First-principles data

amorphous SiO2 surface carrying 4.1 × 10¹⁴ OH/cm², band of the O-H stretch of hydrogen-bonded OH bonded to Si (one mode per cell) at the reacting site after the step O-H* + O-HfBr3* → (O)2HfBr2* + HBr (earlier: HfBr4 binds at O-H and loses Br as HBr), cell area 1.5 nm² by r2SCAN+rVV10 (remark: not checked against measurements; one small patch, and a learned potential made the glass; the product may have lower forms) -> IR intensity per cell with the field normal to the surface 1.0 km/mol